Computed values

PBEsol predicts that the point defect V(In)^× (site 2 of 2) in monoclinic ordered Cs0.5K0.5InI2 in P2/m (simulation box of 32 atoms) has a net μ_spin per cell of 1 μB and a largest atomic spin magnetic moment of 0.159 μB. PBEsol predicts that Nb substituting for Cd in zinc-blende CdTe in F-43m (25% Nb) (remark: doubtful: the moment doesn't fit the electron count, so bands are partly filled on this k-mesh) has a net μ_spin per cell of 2.719 μB and a largest atomic spin magnetic moment of 1.565 μB. r2SCAN gives a neutral P vacancy (site 1 of 3) in Al4B3P3As4 in R3m (56-atom cell) (remark: doubtful) a net μ_spin per cell of 1 μB. BEEF-vdW predicts that Pd substituting for Rh in RhCo2Ni3Al6 in P4mm (1 in 4) (remark: doubtful) has a net μ_spin per cell of 0.199 μB. optB88-vdW gives the point defect N(i)^× in c-Hf3N4 (simulation box of 28 atoms) a net μ_spin per cell of 0.998 μB and a largest atomic spin magnetic moment of 0.239 μB. r2SCAN predicts that the point defect V(O)^× in rhombohedral perovskite LaCoO3 (simulation box of 40 atoms) has a net μ_spin per cell of 14 μB and a largest atomic spin magnetic moment of 2.142 μB. r²SCAN+rVV10 gives the point defect O(S) (next to 1 Mn and 2 Nb) in a sheet of NbMn2S6 (substituted fraction x = 1/18) (remark: doubtful) a net μ_spin per cell of 15.02 μB. MS0 gives the point defect Ti(La) in rhombohedral LiLa2FeO6 in R-3 (substituted fraction x = 1/8) (remark: not the ground state) a net μ_spin per cell of 11 μB and a largest atomic spin magnetic moment of 2.321 μB.